Computed values

HSE12 run on Sc3SiC (Pm-3m) finished: DOS within ~0.4 eV of EF = 0.344 states/eV per atom, G_VRH = 100.9 GPa, VRH-averaged elastic modulus E = 236.2 GPa, elastic stiffness coefficient c11 = 279.9 GPa, elastic stiffness coefficient c12 = 38.97 GPa, elastic stiffness coefficient c44 = 89.67 GPa
OFR2 run on monoclinic Sr2Sb2O2Se3 (C2/m, No. 12) finished: formation energy per atom = -1.6 eV atom⁻¹
r²SCAN+rVV10 run on monoclinic Cs2Cd2OSe2 (C2/m, No. 12), substitutional phosphorus on the selenium site, 1 out of 8 finished: total spin moment per cell = 1 μB, highest spin moment of any atom = 0.434 μB
BEEF-vdW run on YbCeSe3 (Cmcm), (100) surface, 4.0 Å film (remark: 4f levels left out) finished: E_vac − E_CBM = 5.6 eV
r2SCAN meta-GGA run on Zn3Se2Te (I-4m2) finished: mean atomic volume = 25 Å³/atom
r²SCAN+D3(BJ)-ATM run on corundum-type Ti2O3 (R-3c, No. 167) finished: DOS within ~0.4 eV of EF = 0.536 states/eV per atom
HSE06 hybrid DFT run on orthorhombic PbAgBi (Cmc21, No. 36) finished: computed bandgap energy = 0.0 eV
HISS run on hexagonal VCrIr6 (P-6m2, No. 187) finished: DOS within ~0.4 eV of EF = 0.423 states/eV per atom
DFT (PBEsol) run on tetragonal MoMnIr2 (P4/mmm, No. 123), neutral nitrogen interstitial defect, 32-atom supercell, referenced to the pure elements finished: E_form = 0.1 eV
r2SCAN meta-GGA run on monoclinic Zr2PtGe2 (C2/m, No. 12) finished: DOS within ~0.2 eV of EF = 0.416 states/eV per atom
HSE06 hybrid DFT run on monoclinic Fe6Ga2Al (C2/m, No. 12), neutral aluminum on the gallium site, 27 atoms per supercell finished: DOS within ~0.4 eV of EF = 0.249 states/eV per atom, spin polarization near EF = -21.77 %, total spin moment per cell = 47.77 μB, highest spin moment of any atom = 2.923 μB
SevenNet-l3i5 (machine-learned potential) run on ScOF (Fddd), neutral O vacancy, 48-atom cell, from the pure elements finished: E_form = 5.5 eV
DFT (PBEsol) run on triclinic BaAgF5 (P-1, No. 2), (010) slab, 13.5 Å slab finished: E_vac − E_CBM = 7.0 eV
HSE06 hybrid DFT run on ZrGa2-type TiAl2, substitutional platinum on the aluminum site (site 1 of 3), 1 out of 24 finished: substitutional energy = -1.7 eV
MN12-SX run on B1 InP finished: computed bandgap energy = 0.0 eV; vs experiment: InP (F-43m): band gap 1.35 eV (300 K)
PET-OMAD-S (machine-learned potential) run on orthorhombic Nb2Al3Pt3 (Pmmn, No. 59) finished: G_VRH = 81.51 GPa, VRH-averaged elastic modulus E = 212.0 GPa, Hill-averaged Poisson ratio = 0.300, aggregate compressional wave velocity VP = 5.003 km/s, transverse sound velocity vt of the polycrystalline aggregate = 2.672 km/s, elastic Debye temperature θD = 356.5 K